DFT results

compound & system & theory & Bader charge of reacting Ga (TS) [e] & Bader charge of reacting N (TS) [e] & Bader charge of reacting C (TS) [e] & Bader charge of reacting H (TS) [e] \\
\hline
otherwise clean GaN(10-10) surface & reaction CH3* → CH2* + H* (decomposition of an adsorbed fragment; the group's H moves to a surface N atom that is three or more bonds from its site, and its C atom bonds to a surface Ga atom that is two bonds from its site) at two bonded surface atoms (Ga-CH3 and N-H), 1.32 nm² cell & r2SCAN+rVV10 & 1.63 & -1.60 & -0.78 & 0.33 \\